DFT results

compound; symmetry; system; theory; ⁶⁹Ga quadrupolar coupling constant C_Q [MHz]; η_Q; Voronoi spin population of the atom [electrons]; s-projected spin magnetization within the atom's PAW sphere [electrons]; site-projected net spin of p character (PAW sphere) [electrons]; integrated d spin density inside the atomic PAW sphere [electrons]
wurtzite GaN; P63mc; interstitial Fe, charge +2, spin 2, about Cs symmetry, nucleus: Ga with 4 N at 1.85 to 2.07 Å and 1 Fe at 2.40 Å, 2.4 Å from the atom with the most spin, mean of 2 alike; HSE06 hybrid DFT; -46.5; 0.40; -0.002; -0.004; -0.005; 0.005